Calculated properties

formula & symmetry & theory & energy relative to the composition-weighted average of Cu$_2$CdGeTe$_4$ and Cu$_2$ZnGeTe$_4$ in their C2 forms [meV/atom] \\
\hline
Cu4ZnCdGe2Te8 & C2 & PBEsol & 2.186 \\